Computed values

According to r2SCAN+rVV10, ScGe3As5 (P4/nmm) has a formation enthalpy of -0.26 eV atom⁻¹.
At the r2SCAN level, rhombohedral TlAgZn2O4 (No. 166) shows a formation enthalpy of -1.08 eV atom⁻¹.
At the r2SCAN level, rhombohedral ordered CoGe0.25Si0.75 (No. 146) shows a formation enthalpy of -0.34 eV atom⁻¹.
At the r2SCAN level, cubic SrYO2 (No. 227) shows a formation enthalpy of -2.99 eV atom⁻¹.
At the r2SCAN level, FeScGaAlN4 (P3m1) shows a formation enthalpy of -1.06 eV atom⁻¹.
At the r2SCAN level, tetragonal Nb2S (No. 129) shows a formation enthalpy of -0.77 eV atom⁻¹.
According to r2SCAN, tetragonal Hf3W3Tc3Zn (No. 99) has a formation enthalpy of -0.29 eV atom⁻¹.
According to r2SCANh, Li7CdMn6S7Br7 (P3) has a formation enthalpy of -1.43 eV atom⁻¹.
At the r2SCAN level, TiGe2N4 (P63/mmc) (no spin) shows a formation enthalpy of -0.54 eV atom⁻¹.
At the r2SCAN level, monoclinic Ag2Zn2SiO5 (No. 7) shows a formation enthalpy of -1.59 eV atom⁻¹.
At the r2SCAN level, orthorhombic CoAuO2 (No. 65) shows a formation enthalpy of -0.66 eV atom⁻¹.
At the r2SCAN+U+rVV10 level, NiFe2Cl6 (Pnnm) shows a formation enthalpy of -1.13 eV atom⁻¹.
At the r2SCAN+U level, trigonal TlNiInI6 (No. 149) shows a formation enthalpy of -0.51 eV atom⁻¹.
At the r2SCAN+rVV10 level, HgAuTe2 (P21/c) shows a formation enthalpy of -0.08 eV atom⁻¹.
According to r2SCAN, tetragonal AcFeSiH (No. 129) has a formation enthalpy of -0.54 eV atom⁻¹.
At the r2SCAN level, TiIn2C (P4/nmm) shows a formation enthalpy of -0.34 eV atom⁻¹.